DFT results

With HSE06, we obtain for Hf(H2PO4)(PO4)·2H2O (space group P21) an electronic permittivity of 2.38, a refractive index of 1.54, a birefringence of 0.045, a reflectance below the gap of 0.046 and an electronic polarisability of 15.9 Å³ per formula unit.

With HSE06, we obtain for Ag2 Se3 Si1 (space group Cc) an electronic permittivity of 7.14, a refractive index of 2.67, a birefringence of 0.252, a reflectance below the gap of 0.207 and an electronic polarisability of 22.2 Å³ per formula unit.

Calculations on Bi1 F5 Ge1 (space group P1) with r²SCAN yield an electronic permittivity of 2.93, an ionic permittivity of 12.7, a refractive index of 1.71, a birefringence of 0.040, a reflectance below the gap of 0.069 and an electronic polarisability of 10.5 Å³ per formula unit.

Calculations on Sn2SeS (space group Pmn21) with r2SCAN and r2SCAN+rVV10 yield an electronic permittivity of 13.8, an ionic permittivity of 15.4, a refractive index of 3.71, a birefringence of 0.264, a reflectance below the gap of 0.331 and an electronic polarisability of 20.0 Å³ per formula unit.

Calculations on Eu2MgIrO6 (space group P21/c) with HSE06 yield an electronic permittivity of 6.34, a refractive index of 2.52, a birefringence of 0.349, a reflectance below the gap of 0.186 and an electronic polarisability of 18.2 Å³ per formula unit.

With HSE06, we obtain for Al1 As1 Cd1 Se1 (space group R3m) an electronic permittivity of 7.19, a refractive index of 2.68, a birefringence of 0.060, a reflectance below the gap of 0.209 and an electronic polarisability of 16.2 Å³ per formula unit.

With r²SCAN, we obtain for Ca3 F2 O12 Ta4 (space group R-3m) (remark: has imaginary modes) an electronic permittivity of 4.14, an ionic permittivity of 93.8, a refractive index of 2.03, a birefringence of 0.055, a reflectance below the gap of 0.116 and an electronic polarisability of 34.6 Å³ per formula unit.

With r²SCAN, we obtain for B5 La1 O10 Zn1 (space group P21/c) an electronic permittivity of 3.23, an ionic permittivity of 6.40, a refractive index of 1.80, a birefringence of 0.045, a reflectance below the gap of 0.081 and an electronic polarisability of 16.2 Å³ per formula unit.

Calculations on C1 Ca1 N2 (space group R-3m) with r²SCAN yield an electronic permittivity of 3.20, an ionic permittivity of 4.32, a refractive index of 1.79, a birefringence of 0.463, a reflectance below the gap of 0.080 and an electronic polarisability of 5.85 Å³ per formula unit.

With HSE06, we obtain for La2 Mn1 N3 (space group Immm) an electronic permittivity of 10.1, a refractive index of 3.17, a birefringence of 0.771, a reflectance below the gap of 0.271 and an electronic polarisability of 16.4 Å³ per formula unit.

Calculations on Sn2(SO4)3 (space group P-1) with r²SCAN yield an electronic permittivity of 2.95, a refractive index of 1.72, a birefringence of 0.060, a reflectance below the gap of 0.070, an electronic polarisability of 21.9 Å³ per formula unit and a highest polar longitudinal frequency of 1347 cm-1.

With HSE06, we obtain for Al6 O11 Sr2 (space group Pnnm) an electronic permittivity of 2.83, a refractive index of 1.68, a birefringence of 0.007, a reflectance below the gap of 0.065 and an electronic polarisability of 20.3 Å³ per formula unit.

Calculations on Cu2C4N2H3SCl (space group P-1) with r2SCAN and r2SCAN+rVV10 yield an electronic permittivity of 4.82, an ionic permittivity of 5.21, a refractive index of 2.19, a birefringence of 0.391, a reflectance below the gap of 0.140 and an electronic polarisability of 20.4 Å³ per formula unit.

With HSE06, we obtain for B2 S3 (space group P21/c) an electronic permittivity of 4.28, a refractive index of 2.07, a birefringence of 0.619, a reflectance below the gap of 0.121 and an electronic polarisability of 12.3 Å³ per formula unit.

With HSE06, we obtain for B2 Eu1 H8 (space group Pbcn) an electronic permittivity of 2.93, a refractive index of 1.71, a birefringence of 0.042, a reflectance below the gap of 0.069 and an electronic polarisability of 9.82 Å³ per formula unit.

With r2SCAN+U and HSE06, we obtain for BaZnFeF7 (space group P21/c) an electronic permittivity of 2.44, an ionic permittivity of 7.78, a refractive index of 1.56, a birefringence of 0.022, a reflectance below the gap of 0.048 and an electronic polarisability of 10.2 Å³ per formula unit.

With r²SCAN, we obtain for Ag2 S1 Se3 Y2 (space group Cm) an electronic permittivity of 7.64, an ionic permittivity of 9.52, a refractive index of 2.76, a birefringence of 0.133, a reflectance below the gap of 0.220 and an electronic polarisability of 31.5 Å³ per formula unit.

Calculations on Cs3 O4 P1 (space group Pnma) with HSE06 yield an electronic permittivity of 2.61, a refractive index of 1.62, a birefringence of 0.009, a reflectance below the gap of 0.056 and an electronic polarisability of 14.8 Å³ per formula unit.

With r²SCAN, we obtain for Na6Pb3P4S16 (space group R3m) an electronic permittivity of 5.10, an ionic permittivity of 8.57, a refractive index of 2.26, a birefringence of 0.109, a reflectance below the gap of 0.149 and an electronic polarisability of 93.8 Å³ per formula unit.

Calculations on Ca2 La1 N4 V1 (space group Pmn21) with r²SCAN yield an electronic permittivity of 5.81, an ionic permittivity of 9.87, a refractive index of 2.41, a birefringence of 0.165, a reflectance below the gap of 0.171 and an electronic polarisability of 19.5 Å³ per formula unit.

With HSE06, we obtain for Ba2CdReO6 (space group Fm-3m) an electronic permittivity of 4.80, a refractive index of 2.19, a birefringence of 0.000, a reflectance below the gap of 0.139 and an electronic polarisability of 19.3 Å³ per formula unit.

Calculations on Au1 K1 Se1 (space group Cmcm) with r2SCAN and r2SCAN+rVV10 yield an electronic permittivity of 4.86, an ionic permittivity of 3.09, a refractive index of 2.20, a birefringence of 0.524, a reflectance below the gap of 0.141 and an electronic polarisability of 11.5 Å³ per formula unit.

With r2SCAN+U and HSE06, we obtain for B1 Bi1 Ni2 O10 P2 (space group P21/m) an electronic permittivity of 3.45, an ionic permittivity of 8.23, a refractive index of 1.86, a birefringence of 0.053, a reflectance below the gap of 0.090 and an electronic polarisability of 18.5 Å³ per formula unit.

Calculations on Fe1 La1 Na1 O6 W1 (space group P21) with r2SCAN+U and HSE06 yield an electronic permittivity of 4.50, an ionic permittivity of 16.2, a refractive index of 2.12, a birefringence of 0.111, a reflectance below the gap of 0.129 and an electronic polarisability of 15.8 Å³ per formula unit.

Calculations on Cd1 Mg5 S6 (space group C2/m) with HSE06 yield an electronic permittivity of 5.30, a refractive index of 2.30, a birefringence of 0.003, a reflectance below the gap of 0.155 and an electronic polarisability of 30.6 Å³ per formula unit.

With r²SCAN, we obtain for Ca3 Na2 O10 Si3 (space group C2/c) an electronic permittivity of 2.64, an ionic permittivity of 4.21, a refractive index of 1.63, a birefringence of 0.033, a reflectance below the gap of 0.057 and an electronic polarisability of 20.0 Å³ per formula unit.

Calculations on Ag3 Se2 Ta1 Te2 (space group Cmm2) with r2SCAN and r2SCAN+rVV10 yield an electronic permittivity of 5.98, an ionic permittivity of 0.41, a refractive index of 2.45, a birefringence of 0.062, a reflectance below the gap of 0.176 and an electronic polarisability of 36.3 Å³ per formula unit.

With HSE06, we obtain for B1 Co1 F5 (space group C2/c) an electronic permittivity of 1.91, a refractive index of 1.38, a birefringence of 0.042, a reflectance below the gap of 0.026 and an electronic polarisability of 4.96 Å³ per formula unit.

With r²SCAN, we obtain for BaSnF6 (space group Fm-3m) (remark: has imaginary modes) an electronic permittivity of 1.79, an ionic permittivity of 2.72, a refractive index of 1.34, a birefringence of 0.000, a reflectance below the gap of 0.021 and an electronic polarisability of 9.44 Å³ per formula unit.

Measurements on MgSO4 (phase not stated) find a refractive index of 1.58 (powder, filler pigment). With r²SCAN, we obtain for MgSO4 (space group Pnma) an electronic permittivity of 2.47, an ionic permittivity of 5.54, a refractive index of 1.57, a birefringence of 0.005, a reflectance below the gap of 0.050 and an electronic polarisability of 5.36 Å³ per formula unit.

Calculations on Ca1 Ge2 O5 (space group Pbam) with r²SCAN yield an electronic permittivity of 3.65, an ionic permittivity of 6.45, a refractive index of 1.91, a birefringence of 0.100, a reflectance below the gap of 0.098 and an electronic polarisability of 9.71 Å³ per formula unit.

Experimentally, O2 V1 (P21/c) has an electronic permittivity of 9.7 and a refractive index of 2.76 (at 3400 nm). With r2SCAN+U and HSE06, we obtain for O2 V1 (space group P1) an electronic permittivity of 7.02, an ionic permittivity of 26.9, a refractive index of 2.65, a birefringence of 0.119, a reflectance below the gap of 0.204 and an electronic polarisability of 4.85 Å³ per formula unit.